Calculated properties

Within revTPSS, Nb3TaPN3 (Pm) (remark: doubtful: it includes the strain energy of another functional's geometry) is found to have an excess enthalpy over a mechanical mixture of Pmm2 TaNb3N4 and Pmm2 TaNb3P4 of 206.6 meV atom⁻¹.